With r2SCAN, we obtain for a two-dimensional (2D) nanosheet of dithallium selenide a valence band maximum below the vacuum level of 4.4 eV. With HSE06, we obtain for a two-dimensional (2D) nanosheet of lead monoselenide (in-plane strain: -1%, biaxial) a valence band maximum below the vacuum level of 4.5 eV. Calculations on a two-dimensional (2D) nanosheet of diindium trisulfide (same cell size and shape as Sb2S3) with LDA yield a valence band maximum below the vacuum level of 6.1 eV. With RPBE, we obtain for a two-dimensional (2D) nanosheet of diantimony tritelluride a valence band maximum below the vacuum level of 4.7 eV. With PBE+D3, we obtain for a sheet of AlN a valence band maximum below the vacuum level of 5.3 eV. Calculations on a sheet of Mo2SSe3 with PBE+rVV10L (remark: doubtful) yield a valence band maximum below the vacuum level of 5.3 eV. With HSE06, we obtain for a two-dimensional (2D) nanosheet of GeSSe (remark: doubtful) a valence band maximum below the vacuum level of 6.4 eV. Calculations on a two-dimensional (2D) nanosheet of germanium(II) selenide with HSE06 yield a valence band maximum below the vacuum level of 4.4 eV. With r2SCAN+SOC, we obtain for a sheet of TeMoO6 (on the lattice of WMoO6) (remark: doubtful) a valence band maximum below the vacuum level of 8.2 eV. With PBE, we obtain for a two-dimensional (2D) nanosheet of GeYSbTe4 (remark: doubtful) a valence band maximum below the vacuum level of 6.0 eV. With PBE, we obtain for a sheet of PbSnS2 (remark: doubtful) a valence band maximum below the vacuum level of 4.8 eV. Calculations on a sheet of As with PBE yield a valence band maximum below the vacuum level of 4.6 eV. With HSE06, we obtain for a two-dimensional (2D) nanosheet of Sn2TiS6 a valence band maximum below the vacuum level of 7.0 eV. Calculations on a two-dimensional (2D) nanosheet of ordered W0.5Mo0.5O3 with HSE06@PBE (remark: doubtful) yield a valence band maximum below the vacuum level of 9.3 eV. With r2SCAN, we obtain for a two-dimensional (2D) nanosheet of ordered MoSe0.5S1.5 (in-plane strain: +0.8%, biaxial) (remark: doubtful) a valence band maximum below the vacuum level of 5.8 eV. Calculations on a two-dimensional (2D) nanosheet of plumbous oxide (uniaxial strain ε_yy = -2.4%, y in-plane and ⊥ shortest lattice vector) with r2SCAN yield a valence band maximum below the vacuum level of 5.0 eV. With PBEsol, we obtain for a sheet of BiAsSe2Te (remark: doubtful) a valence band maximum below the vacuum level of 5.6 eV. With LDA, we obtain for a two-dimensional (2D) nanosheet of Sn2HfSSe5 (in-plane strain: -0.75%, biaxial) a valence band maximum below the vacuum level of 5.9 eV. Calculations on a two-dimensional (2D) nanosheet of MoSeTe with PBEsol yield a valence band maximum below the vacuum level of 5.1 eV. With PBEsol, we obtain for a two-dimensional (2D) nanosheet of platinum disulphide a valence band maximum below the vacuum level of 6.4 eV. With WC, we obtain for a two-dimensional (2D) nanosheet of SnGeSSe (+1% uniaxial strain along the shortest lattice vector) a valence band maximum below the vacuum level of 4.7 eV. With HSEsol, we obtain for a two-dimensional (2D) nanosheet of ordered InSe0.5S0.5 (remark: doubtful) a valence band maximum below the vacuum level of 6.6 eV. Calculations on a two-dimensional (2D) nanosheet of GeBiInTe4 with r2SCAN (remark: doubtful) yield a valence band maximum below the vacuum level of 5.3 eV. Calculations on a sheet of AsSbSTe2 (+2% biaxial strain in its plane) with PBE0@PBE yield a valence band maximum below the vacuum level of 5.7 eV.